Sc2Al3BN6 [P3m1] by GGA-PBE → D_calc 3.279 g/cm3, ⟨dNN⟩ 1.848 angstrom, unit-cell edge length a 3.191 angstrom, unit-cell parameter c 15.26 angstrom, mean distance d_avg of the 4 nearest atoms from the Sc site 2.037 angstrom